CH2OH adsorbed on Mo(321) precovered with 7.2 Cl per nm², 1.11 nm² cell by rev-vdW-DF2 → net Bader charge on the adsorbate -0.32 e, work function change on adsorption -0.30 eV, highest harmonic wavenumber of the adsorbate 3527 cm-1
O3 adsorbed on Ir(111) precovered with 1.9 hfac per nm², 1.61 nm² cell, hfac: hexafluoroacetylacetonate by rev-vdW-DF2 (remark: the layer rearranges into a higher form than its reference, and a lower one may exist; an adsorbed state may be short-lived; it may split as it lands) → net Bader charge on the adsorbate -0.79 e, work function change on adsorption 0.08 eV, highest harmonic wavenumber of the adsorbate 724 cm-1